Crystal; Symmetry; Method; Enthalpy of formation [eV/atom]
TcAg2Zn; P-3m1; DFT (r2SCAN); 0.07